DFT results

| formula | space group | case | theory | result | measured |
|---|---|---|---|---|---|
| CsCuO | Cmcm, #63 | - | an optimally tuned hybrid with spin-orbit coupling | theoretical band gap 3.0 eV | - |
| BaPd12B4 | Im-3 | - | r2SCAN meta-GGA | density 9.59 g/cm³; energy above competing phases 147 meV/atom; cohesive energy 4.68 eV/atom; states at Fermi level 0.30 per eV per atom | - |
| BaCN2 | R-3m | - | r²SCAN+rVV10 | magnetic moment 0.0 μB per atom | - |
| Li2BeBrCl3 | R-3 | - | r2SCAN meta-GGA | magnetic moment 0.0 μB per atom | - |
| sodium sulphate | I$\bar{4}$2m, #121 | - | r2SCAN meta-GGA | density 2.12 g/cm³; cohesive energy 4.28 eV/atom | Na2SO4 (Fddd): cohesive energy = 4.26 eV per atom (298 K); Na2SO4 (phase not stated): density = 2.68 g/cm³ (single crystal, orthorhombic, from aqueous solution) |
| Cs3PdF5 | Pnma | - | r2SCAN meta-GGA | magnetic moment 0.0 μB per atom | - |
| Pb$_{2}$BiF$_{4}$ | R3m, #160 | - | r²SCAN+rVV10 | density 8.20 g/cm³; energy above competing phases 54 meV/atom; cohesive energy 3.90 eV/atom | - |
| Sr2H3I | P-3m1 | - | r2SCAN meta-GGA | formation energy -1.0 eV per atom | - |
| LiBeSb | F$\bar{4}$3m, #216 | - | r2SCAN meta-GGA | density-of-states mass of the electrons 0.72 mₑ; electron mass in the lightest direction 0.31 mₑ; electron mass in the heaviest direction 0.31 mₑ; electrons' distance to the next band at their edge 0.95 eV; density-of-states mass of the holes 0.90 mₑ; hole mass in the lightest direction 0.24 mₑ | - |
| niobium oxide dibromide | C2, #5 | - | r²SCAN+rVV10 | volume 23 Å³ per atom | - |
| BaCaPd | I4mm, #107 | - | DFT (PBEsol) | volume 32 Å³ per atom | - |
| Ra$_{2}$LuSbO$_{6}$ | Fm$\bar{3}$m, #225 | - | a fit to the RPA's screening (on r²SCAN's bands) | inverse range of the screening 1.44 Å⁻¹ | - |
| BiInO3 | R3c | - | r2SCAN meta-GGA | electron effective mass 1.13 electron masses | - |
| BaBiPo$_{2}$Te | P2$_{1}$/m, #11 | spin polarisation off | r²SCAN+rVV10 | volume 38 Å³ per atom | - |
| MgHgIn | P4mm, #99 | wavelength: 300, thickness: 10 | DFT (PBEsol) | least plasma energy over polarisations 7.40 eV; ratio of the second-greatest to the greatest of the three principal plasma energies 1; reflectance at 300 nm 84 %; plasmonic quality −ε1/ε2 at 300 nm 3.54; lightness L* 95; redness a* 0.00 | - |
| SbS$_{2}$F$_{7}$ | P1, #1 | - | r²SCAN+D4 | volume 17 Å³ per atom | - |